Calculated properties

Compound  Symmetry  Functional  Result
trigonal La₂Pd₄InGa  P-3m1  DFT-r2SCAN  Ga 4p projected DOS at the Fermi level (states/eV per Ga atom) 0.62
tetragonal Y₂Zn₄Ga₃Al  P-4m2  DFT-r2SCAN  Y 4d projected DOS at the Fermi level (states/eV per Y atom) 0.49; Zn 3d projected DOS at the Fermi level (states/eV per Zn atom) 0.012; Ga 4s projected DOS at the Fermi level (states/eV per Ga atom) 0.020; Ga 4p projected DOS at the Fermi level (states/eV per Ga atom) 0.25; Al 3p projected DOS at the Fermi level (states/eV per Al atom) 0.19
tetragonal Y₂Ni₄ZnAs₃  P-4m2  DFT-r2SCAN  Y 4d projected DOS at the Fermi level (states/eV per Y atom) 0.48; Ni 3d projected DOS at the Fermi level (states/eV per Ni atom) 0.52; Zn 3d projected DOS at the Fermi level (states/eV per Zn atom) 0.013; As 4s projected DOS at the Fermi level (states/eV per As atom) 0.024; As 4p projected DOS at the Fermi level (states/eV per As atom) 0.26
tetragonal Ca₂Pd₃PtGe₄  P-4m2  DFT-r2SCAN  Ca 3d projected DOS at the Fermi level (states/eV per Ca atom) 0.34; Pd 4d projected DOS at the Fermi level (states/eV per Pd atom) 0.27; Pt 5d projected DOS at the Fermi level (states/eV per Pt atom) 0.45; Ge 4s projected DOS at the Fermi level (states/eV per Ge atom) 0.058; Ge 4p projected DOS at the Fermi level (states/eV per Ge atom) 0.47
monoclinic Ba₂Sr₃Ge₄  P2₁/c  DFT-r2SCAN  Ba 5d projected DOS at the Fermi level (states/eV per Ba atom) 0.40; Sr 4d projected DOS at the Fermi level (states/eV per Sr atom) 0.42; Ge 4s projected DOS at the Fermi level (states/eV per Ge atom) 0.004; Ge 4p projected DOS at the Fermi level (states/eV per Ge atom) 0.73
orthorhombic Mg₁₄FeGa  Amm2  DFT-r2SCAN  Fe 3d projected DOS at the Fermi level (states/eV per Fe atom) 0.86; Ga 4s projected DOS at the Fermi level (states/eV per Ga atom) 0.083; Ga 4p projected DOS at the Fermi level (states/eV per Ga atom) 0.38
orthorhombic Y₄Au₃Al  Pmm2  DFT-r2SCAN  Y 4d projected DOS at the Fermi level (states/eV per Y atom) 0.93; Au 5d projected DOS at the Fermi level (states/eV per Au atom) 0.054; Al 3p projected DOS at the Fermi level (states/eV per Al atom) 0.66
orthorhombic La₂Y₃Ag₃  Immm  DFT-r2SCAN  La 5d projected DOS at the Fermi level (states/eV per La atom) 1.49; La 4f projected DOS at the Fermi level (states/eV per La atom) 0.15; Y 4d projected DOS at the Fermi level (states/eV per Y atom) 1.30; Ag 4d projected DOS at the Fermi level (states/eV per Ag atom) 0.088
Ni4Zn5Ga  C2/m  DFT-r2SCAN  Ni 3d projected DOS at the Fermi level (states/eV per Ni atom) 0.51; Zn 3d projected DOS at the Fermi level (states/eV per Zn atom) 0.009; Ga 4s projected DOS at the Fermi level (states/eV per Ga atom) 0.058; Ga 4p projected DOS at the Fermi level (states/eV per Ga atom) 0.34
hexagonal Ba₆AlSb₂  P-62m  r²SCAN+rVV10  Ba 5d projected DOS at the Fermi level (states/eV per Ba atom) 0.66; Al 3p projected DOS at the Fermi level (states/eV per Al atom) 0.32; Sb 5s projected DOS at the Fermi level (states/eV per Sb atom) 0.005; Sb 5p projected DOS at the Fermi level (states/eV per Sb atom) 0.071
orthorhombic Nb₃GeC  Cmcm  DFT-r2SCAN  Nb 4d projected DOS at the Fermi level (states/eV per Nb atom) 0.64; Ge 4s projected DOS at the Fermi level (states/eV per Ge atom) 0.010; Ge 4p projected DOS at the Fermi level (states/eV per Ge atom) 0.12; C 2p projected DOS at the Fermi level (states/eV per C atom) 0.11
monoclinic V₃GaAl  C2/m  DFT-r2SCAN  V 3d projected DOS at the Fermi level (states/eV per V atom) 0.83; Ga 4s projected DOS at the Fermi level (states/eV per Ga atom) 0.015; Ga 4p projected DOS at the Fermi level (states/eV per Ga atom) 0.12; Al 3p projected DOS at the Fermi level (states/eV per Al atom) 0.12
tetragonal MoPd₁₂Au₃  P4/mmm  DFT-r2SCAN  Mo 4d projected DOS at the Fermi level (states/eV per Mo atom) 1.67; Pd 4d projected DOS at the Fermi level (states/eV per Pd atom) 0.89; Au 5d projected DOS at the Fermi level (states/eV per Au atom) 0.22
Y3RhPt2In2Sn  Amm2  DFT-r2SCAN  Y 4d projected DOS at the Fermi level (states/eV per Y atom) 0.80; Rh 4d projected DOS at the Fermi level (states/eV per Rh atom) 0.59; Pt 5d projected DOS at the Fermi level (states/eV per Pt atom) 0.17; In 5s projected DOS at the Fermi level (states/eV per In atom) 0.020; In 5p projected DOS at the Fermi level (states/eV per In atom) 0.71; Sn 5s projected DOS at the Fermi level (states/eV per Sn atom) 0.024
monoclinic Y₂CuAl₂  C2/m  DFT-r2SCAN  Y 4d projected DOS at the Fermi level (states/eV per Y atom) 0.78; Cu 3d projected DOS at the Fermi level (states/eV per Cu atom) 0.10; Al 3p projected DOS at the Fermi level (states/eV per Al atom) 0.40
tetragonal EuMgGa₃  I-4m2  DFT-r2SCAN  Eu 5d projected DOS at the Fermi level (states/eV per Eu atom) 0.36; Eu 4f projected DOS at the Fermi level (states/eV per Eu atom) 0.45; Ga 4s projected DOS at the Fermi level (states/eV per Ga atom) 0.023; Ga 4p projected DOS at the Fermi level (states/eV per Ga atom) 0.22
Na6Au2O  Fm-3m  DFT-r2SCAN  Au 5d projected DOS at the Fermi level (states/eV per Au atom) 0.014; O 2p projected DOS at the Fermi level (states/eV per O atom) 0.10
orthorhombic La₂YPdPt₂Sn₃  Amm2  DFT-r2SCAN  La 5d projected DOS at the Fermi level (states/eV per La atom) 0.39; La 4f projected DOS at the Fermi level (states/eV per La atom) 0.045; Y 4d projected DOS at the Fermi level (states/eV per Y atom) 0.37; Pd 4d projected DOS at the Fermi level (states/eV per Pd atom) 0.17; Pt 5d projected DOS at the Fermi level (states/eV per Pt atom) 0.13; Sn 5s projected DOS at the Fermi level (states/eV per Sn atom) 0.049
filled skutterudite LaFe₄P₁₂  -  DFT-r2SCAN  La 5d projected DOS at the Fermi level (states/eV per La atom) 0.072; La 4f projected DOS at the Fermi level (states/eV per La atom) 0.22; Fe 3d projected DOS at the Fermi level (states/eV per Fe atom) 0.82; P 3p projected DOS at the Fermi level (states/eV per P atom) 0.24
trigonal KMnTc₂O₈  P-3m1  DFT-r2SCAN  Mn 3d projected DOS at the Fermi level (states/eV per Mn atom) 0.33; Tc 4d projected DOS at the Fermi level (states/eV per Tc atom) 1.21; O 2p projected DOS at the Fermi level (states/eV per O atom) 0.26
tetragonal Y₅MgCu₄  P4/mmm  DFT-r2SCAN  Y 4d projected DOS at the Fermi level (states/eV per Y atom) 0.88; Cu 3d projected DOS at the Fermi level (states/eV per Cu atom) 0.10
monoclinic RhBiP  P2₁/c  DFT-r2SCAN  Rh 4d projected DOS at the Fermi level (states/eV per Rh atom) 0.038; Bi 6s projected DOS at the Fermi level (states/eV per Bi atom) 0.006; Bi 6p projected DOS at the Fermi level (states/eV per Bi atom) 0.037; P 3p projected DOS at the Fermi level (states/eV per P atom) 0.040
tetragonal CaYAgZn  P4mm  DFT-r2SCAN  Ca 3d projected DOS at the Fermi level (states/eV per Ca atom) 0.56; Y 4d projected DOS at the Fermi level (states/eV per Y atom) 0.94; Ag 4d projected DOS at the Fermi level (states/eV per Ag atom) 0.038; Zn 3d projected DOS at the Fermi level (states/eV per Zn atom) 0.010
tetragonal Ti₂MnPd₉  P4/mmm  DFT-r2SCAN  Ti 3d projected DOS at the Fermi level (states/eV per Ti atom) 0.41; Mn 3d projected DOS at the Fermi level (states/eV per Mn atom) 0.16; Pd 4d projected DOS at the Fermi level (states/eV per Pd atom) 0.34
tetragonal LiAcAgGe₂  I-4m2  DFT-r2SCAN  Ac 6d projected DOS at the Fermi level (states/eV per Ac atom) 0.41; Ac 5f projected DOS at the Fermi level (states/eV per Ac atom) 0.080; Ag 4d projected DOS at the Fermi level (states/eV per Ag atom) 0.056; Ge 4s projected DOS at the Fermi level (states/eV per Ge atom) 0.015; Ge 4p projected DOS at the Fermi level (states/eV per Ge atom) 0.33
monoclinic Ba₄Ag₅Au₂  P2/m  DFT-r2SCAN  Ba 5d projected DOS at the Fermi level (states/eV per Ba atom) 0.33; Ag 4d projected DOS at the Fermi level (states/eV per Ag atom) 0.012; Au 5d projected DOS at the Fermi level (states/eV per Au atom) 0.022
monoclinic La₄IrIn₂  C2/m  DFT-r2SCAN  La 5d projected DOS at the Fermi level (states/eV per La atom) 1.02; La 4f projected DOS at the Fermi level (states/eV per La atom) 0.11; Ir 5d projected DOS at the Fermi level (states/eV per Ir atom) 0.24; In 5s projected DOS at the Fermi level (states/eV per In atom) 0.035; In 5p projected DOS at the Fermi level (states/eV per In atom) 0.84
cubic MnCo₂  Fd-3m  DFT-r2SCAN  Mn 3d projected DOS at the Fermi level (states/eV per Mn atom) 0.29; Co 3d projected DOS at the Fermi level (states/eV per Co atom) 0.92
rhombohedral La₂Rh₃Cu  R-3m  DFT-r2SCAN  La 5d projected DOS at the Fermi level (states/eV per La atom) 0.39; La 4f projected DOS at the Fermi level (states/eV per La atom) 0.043; Rh 4d projected DOS at the Fermi level (states/eV per Rh atom) 0.52; Cu 3d projected DOS at the Fermi level (states/eV per Cu atom) 0.26
orthorhombic La₄SnGeO  Cmcm  DFT-r2SCAN  O 2p projected DOS at the Fermi level (states/eV per O atom) 0.068
YPdAg  I4mm  DFT-r2SCAN  Y 4d projected DOS at the Fermi level (states/eV per Y atom) 0.89; Pd 4d projected DOS at the Fermi level (states/eV per Pd atom) 0.12; Ag 4d projected DOS at the Fermi level (states/eV per Ag atom) 0.024
Th2OsAg  P21/m  DFT-r2SCAN  Th 6d projected DOS at the Fermi level (states/eV per Th atom) 0.69; Th 5f projected DOS at the Fermi level (states/eV per Th atom) 0.17; Os 5d projected DOS at the Fermi level (states/eV per Os atom) 0.20; Ag 4d projected DOS at the Fermi level (states/eV per Ag atom) 0.038